DFT results

Task: estimate the GGA-PBEsol result for Nb substituting for Mo in MoPd6Zn in P4/mmm (1 in 4).
Answer: near-Fermi-level density of states (DOS, window half-width ≈ 0.4 eV) 0.586 states/eV per atom